DFT (PBEsol) predicts that CuNi [Pmma] has an elastic-constant Debye temperature TD of 417.4 K.
DFT-LDA predicts that Cd6S5Te [C2] has a calculated smallest valence-to-conduction band gap at the same k-point of 0.558 eV.
r2SCAN meta-GGA gives ZnAl2GeO6 [P-6m2] a formation energy of -2.20 eV per atom.
PET-OMAD-S (machine-learned potential) gives Ta6GaSi [P-6m2] a lowest ω_opt(Γ) (< 0 if imaginary) of 60.58 1/cm.